First-principles data

Compound	Space group	System	measured	Method	Remark	Result
Y2Au3Al4Sn	C222	Zn substituting for Al (site 1 of 3), 1 in 12	-	r2SCAN+SOC	doubtful: it includes the strain energy of another functional's geometry	ΔE_sub 0.7 eV
CaAg2S2(11-20) surface	P-3m1	8.3 Å film	-	HSE06	-	specific surface energy 0.6 J/m^2
Ba3SrTa2O9	P-3m1	C substituting for O (6-fold site), 11.1% C	-	M06-SX	-	calculated widest gap in the density of states around EF 1.626 eV; calculated HOMO-LUMO gap 1.626 eV; total magnetic moment per cell 2 Bohr magnetons
purple plague (AuAl2)	Fm-3m	Au-site Re, 1 in 16	-	GGA-PBEsol	doubtful	density of states within about 0.4 eV of the Fermi energy 0.376 states/eV per atom
Ca2ZnO3(010) surface	Immm	14.0 Å film	-	MACE-MPA-0 (machine-learned potential)	-	specific surface energy 0.6 J/m^2
SrCaZn2As3	P-1	neutral Ca vacancy defect, 28-atom cell, from the pure elements	-	r2SCAN+SOC	doubtful: it includes the strain energy of another functional's geometry	formation enthalpy 4.0 eV
Li4HF3	Pm-3m	neutral H vacancy, 32-atom cell, from the pure elements	-	r²SCAN	-	formation enthalpy 2.0 eV
Hf4AlC3	P6_3/mmc	-	-	GGA-PBEsol	-	heat of formation -0.9 eV/atom
Pd5InGe	P4/mmm	Pd-site Ag (12-fold site), 1 in 20	-	optPBE-vdW	doubtful: it includes the strain energy of another functional's geometry	ΔE_sub 0.3 eV
MgCd4S3Te2	I-4m2	-	-	r2SCAN+D3(BJ)-ATM	-	conduction-band effective mass 0.16 mₑ
CdZnGeO4	Cm	neutral O vacancy (site 1 of 8), 28-atom cell	-	GGA-PBEsol	-	calculated widest gap in the density of states around EF 0.645 eV; calculated HOMO-LUMO gap 0.645 eV
La3Pd4Zn4	C2/m	-	-	GGA-PBEsol	-	density of states within about 0.4 eV of the Fermi energy 0.547 states/eV per atom
cubic diamond (carbon)	-	-	a = 3.57 Å (diamond, natural diamond), density = 3.5 g/cm³ (diamond, 300 K)	r²SCAN	-	length of lattice vector a 3.563 angstrom; D_calc 3.527 g/cm³; mean nearest-neighbor separation 1.543 angstrom; shortest distance between non-H atoms 1.543 angstrom
Co2NiCu3Al6	P1	Cu-site Mg (site 2 of 3), 1 in 9	-	GGA-PBEsol	-	density of states within about 0.4 eV of the Fermi energy 0.366 states/eV per atom; spin polarisation of the electronic states near the Fermi level -1.56 %; largest atomic spin magnetic moment 0.115 Bohr magnetons
ScGaAl6N8	Pm	neutral antisite Ga on the Al sublattice (site 2 of 6), 32-atom cell, from the pure elements	-	HSE06	doubtful: it includes the strain energy of another functional's geometry	formation enthalpy 1.9 eV
Mg12InSn3	P4/mmm	neutral antisite Sn on the Mg sublattice (site 3 of 5), 32-atom cell	-	HSE06	-	density of states within about 0.4 eV of the Fermi energy 0.314 states/eV per atom
InAl4P2As3	I-4m2	neutral antisite Al on the As sublattice (next to 2 Al and 2 In), 30-atom cell, from the pure elements	-	GGA-PBEsol	-	formation enthalpy 3.0 eV
Ta5Ni8	R-3m	-	-	GGA-PBEsol	-	volume 13 A^3/atom
Zr2Ti3NbN6	P3m1	Zr-site Hf (site 1 of 2), 1 in 8	-	r2SCAN-L	-	density of states within about 0.4 eV of the Fermi energy 0.414 states/eV per atom
Sr2CaO3	Fddd	Ca-site Sb, 1 in 4	-	HSE06	doubtful: it includes the strain energy of another functional's geometry	ΔE_sub 6.8 eV
Fe5As(010) surface	Cmmm	5.9 Å film	-	PET-OMat-S (machine-learned potential)	-	specific surface energy 2.7 J/m^2
Bi2Sb2Se3Te3	-	neutral antisite Sb on the Te sublattice (6-fold site) in a sheet, 20-atom cell	-	LDA	-	calculated HOMO-LUMO gap 0.000 eV
VMoN2	P-6m2	-	-	BEEF-vdW	-	density of states within about 0.4 eV of the Fermi energy 0.470 states/eV per atom
NaMg7C12	C2/m	close pair	-	mBEEF	doubtful: the cells may be in different spin or electronic states, so their differences needn't come from the stated change	calculated widest gap in the density of states around EF 1.667 eV